First-principles data

According to PBEsol, CuGaO2 (Pm) has a magnetic moment per atom of 0.02 μB per atom.
At the LDA level, WV3S2Se6 (P3m1) shows a magnetic moment per atom of 0.13 μB per atom.
According to PBEsol+U, CsNaMnCl4Br2 (I-4m2, tetragonal) has a magnetic moment per atom of 0.33 μB per atom.
At the optB88-vdW level, Sc2NiInO6 (R3, rhombohedral) shows a magnetic moment per atom of 0.10 μB per atom.